First-principles data

We ran hybrid DFT (HSE06) on 2 F added to a regular As-As bond near the interface of Al2O3 on the As-terminated (001) face of In0.5Ga0.5As (1.2 Å into the In0.5Ga0.5As from interface 2, the lower As-terminated (001) face of In0.5Ga0.5As against Al2O3) (remark: one site in one model; the passivant doesn't stay bonded at the defect; includes a wider rearrangement of the stack; this method missed its lab check) and found that its (0/-1) charge transition level above the VBM of In0.5Ga0.5As is 0.07 eV and its (-1/-2) charge transition level above the VBM of In0.5Ga0.5As is 0.37 eV.

We ran TASK on gallium vacancy near the heterointerface of pseudomorphic In0.5Ga0.5As grown on InP(001) (8.1 Å into the In0.5Ga0.5As from interface 1, at a site bonded to 4 As) (remark: one site in one model; the defect moves or rebonds away from this site; not converged with the cell's size; the same calculation in HSE06 missed its lab check) and found that its (+1/-3) charge transition level above the VBM of In0.5Ga0.5As is 0.43 eV.